Simulation summary

Within rev-vdW-DF2, SiH3N(CH3)2/C54-TiSi2(111) (Si termination, N(CH3)2 precoverage 3.7 nm⁻²) (slab cell with a surface area of 1.36 nm²) (remark: an adsorbed state may be short-lived; it may split as it lands) is found to have a d(C–N) in the adsorbate of 1.45 Å, a d(N–Si) in the adsorbate of 1.73 Å and a r_max(Si–H), adsorbate-internal bonds of 1.50 Å.